DFT results

When GeSn6C (#156) (under biaxial strain of +2.4% in the (0001) plane) is calculated with PBEsol (remark: without LO-TO splitting), the ω_max(Γ) is 507 cm⁻¹. We ran PBEsol on TaSi2 (tantalum silicide) (#63) (remark: without LO-TO splitting) and found that its ω_max(Γ) is 440 cm⁻¹. We ran r2SCAN on Nb2Ta2CN (#156) (under biaxial strain of -1% in the (0001) plane) (remark: without LO-TO splitting) and found that its ω_max(Γ) is 647 cm⁻¹. We ran PBEsol on Sr2AlNbO6 (strontium aluminum niobium oxide) (#225) (remark: without LO-TO splitting) and found that its ω_max(Γ) is 839 cm⁻¹. When ZnCo2Ga intermetallic (#225) is calculated with HSE06 (remark: without LO-TO splitting), the ω_max(Γ) is 260 cm⁻¹. We ran rVV10 on InGaS2 (P3m1) (remark: without LO-TO splitting) and found that its ω_max(Γ) is 309 cm⁻¹. We ran PBEsol on LiBaInSb2 (lithium barium indium antimonide) (#119) (remark: without LO-TO splitting) and found that its ω_max(Γ) is 283 cm⁻¹. We ran HSE06 on AgZn4 intermetallic (#12) (remark: without LO-TO splitting) and found that its ω_max(Γ) is 170 cm⁻¹. When Sn3Ge2C (#119) is calculated with PBEsol (remark: without LO-TO splitting), the ω_max(Γ) is 438 cm⁻¹. We ran PET-MAD-S 1.6 (machine-learned potential) on AgMgSn intermetallic (#107) (remark: without LO-TO splitting) and found that its ω_max(Γ) is 194 cm⁻¹. We ran PBEsol on WAlO4 (tungsten aluminum oxide) (#65) (under biaxial strain of +2% in the (001) plane) (remark: without LO-TO splitting) and found that its ω_max(Γ) is 821 cm⁻¹. We ran r2SCAN on Sn2Mg2GeO8 (#5) (remark: without LO-TO splitting) and found that its ω_max(Γ) is 702 cm⁻¹. When ZnAg2SiO4 (#7) (under biaxial strain of -3% in the (001) plane) is calculated with PBEsol (remark: without LO-TO splitting), the ω_max(Γ) is 915 cm⁻¹. When AlGa5N4As2 (#156) is calculated with PET-MAD-S 1.6 (machine-learned potential) (remark: without LO-TO splitting), the ω_max(Γ) is 654 cm⁻¹. We ran HSE06+D3(BJ) on VZrS3Te (P3m1) (remark: without LO-TO splitting) and found that its ω_max(Γ) is 382 cm⁻¹. We ran PBEsol on Ba2IrCu intermetallic (#160) (remark: without LO-TO splitting) and found that its ω_max(Γ) is 195 cm⁻¹.